Mg2Ru2Sn (space group No. 127) by DFT-PBEsol -> softest optical mode frequency at q = 0 (negative if unstable) 78.43 1/cm
YWO4 (space group C2/c), (010) surface, 5.5 Å film by DFT-PBEsol (remark: doubtful: the cell's symmetry or starting geometry may have kept it from a lower structure) -> calculated band-gap energy 0.00 eV